Computed values

Q: What does DFT-HSE06 give for a neutral zinc vacancy defect in GdZnAsO (P4/nmm, no. 129) (32-atom cell) (remark: doubtful)?
A: The total magnetization of the cell is 55 μ_B and the maximum atom-resolved spin moment is 6.846 μ_B.

Q: What does DFT-r2SCAN give for VFe2Pt2 (100) (C2/m, no. 12) (8.9 Å film) (remark: doubtful)?
A: The magnetic moment is 0.85 μB per atom.

Q: What does DFT-HSE06 give for Cu6Zn5Ge (001) (P2/m, no. 10) (6.4 Å film)?
A: The work function φ is 4.74 eV.

Task: estimate the LAK result for YRu2Zn2C (P4/mmm, no. 123) (remark: doubtful: it includes the strain energy of another functional's geometry).
Answer: ΔH_f -0.29 eV/atom

Q: What does PET-OMat-S (machine-learned potential) give for Cr4GeC2As (11-20) (P-6m2, no. 187) (5.9 Å film)?
A: The γ_surf is 1.94 J/m2.

Task: estimate the PBEsol+DMFT result for a thallium substitutional on indium in Hf2Ir2Co2InGa (P-4m2, no. 115) (1 in 4).
Answer: largest local d moment surviving at long times in the paramagnet 0.817 μ_B and largest instantaneous d-electron local moment 1.552 μ_B

Q: What does DFT-HSE06 give for In5Ga3P6Sb2 (Fmm2, no. 42)?
A: The calculated largest spacing between adjacent energy levels near the Fermi level is 1.109 eV and the calculated E_LUMO − E_HOMO is 1.109 eV.

Q: What does DFT-HSE06 give for a neutral oxygen vacancy defect (next to 1 Sb and 2 Y) in Y2BiSbO8 (Cmmm, no. 65) (24-atom cell) (remark: doubtful)?
A: The calculated largest spacing between adjacent energy levels near the Fermi level is 1.111 eV.